DFT results

SevenNet-0 (machine-learned potential) run on Sn₅S₂Te₃ (Cm), +2% equibiaxial strain in (001), other strain components zero (remark: doubtful: it relaxed to a cell whose proportions differ from the given one's by over 8%) finished: lowest zone-center optical phonon frequency (negative if imaginary) = 22.94 cm⁻¹
BLYP run on HfAg2 (P4/nmm) finished: volume = 21 Å³/atom
PET-OMAD-S (machine-learned potential) run on Ag2AlBTe2Se2 (C2) finished: B_0 = 59 GPa
PBEsol run on Ta₂ZrTiSi₂ (I4mm) finished: density of electronic states g(E) within roughly 0.2 eV on either side of the Fermi level = 0.499 states/eV per atom, shear modulus (VRH average) = 54.72 GPa, Hill Young's modulus E_H = 147.8 GPa, elastic tensor component C11 = 204.4 GPa, elastic tensor component C12 = 193.4 GPa, elastic tensor component C13 = 85.59 GPa
r²SCAN run on AuRhS2 (R-3m) finished: unit-cell edge length a = 3.548 Å, unit-cell edge length c = 20.90 Å, ρ = 7.960 g/cm3, mean NN distance = 2.315 Å, average distance from Rh to its 6 nearest neighbors = 2.367 Å
PBEsol run on GaYCO (R3̄m), uniaxial strain ε = -1.5% along [11̄00] finished: volume = 13 Å³/atom
PBEsol run on VPd3 (Pm-3m), +1.6% biaxial strain in the (111) plane (remark: not the ground state; doubtful) finished: E(ε) − E(0) = 9.020 meV per atom
r²SCAN run on RbLiZnTe2 (P3m1) finished: lowest zone-center optical phonon frequency (negative if imaginary) = 50.28 cm⁻¹
r²SCAN-L run on GaAlP2 (C2/m) finished: volume = 21 Å³/atom
HSEsol run on VNbN₂ (Pmm2), 1/1 SL finished: elastic Debye temperature θ_D = 928.3 K
SevenNet-0 (machine-learned potential) run on GaAg₂SrGe (I4mm) finished: elastic tensor component C44 = 20.88 GPa, Poisson's ratio (Hill) = 0.370, longitudinal wave speed c_L in a polycrystal = 3.341 km s⁻¹, polycrystalline transverse sound velocity = 1.519 km s⁻¹, elastic Debye temperature θ_D = 181.0 K
r²SCAN+D3(BJ)-ATM run on Lu₂MgSiO₆ (I4/m) finished: computed energy gap = 4.5 eV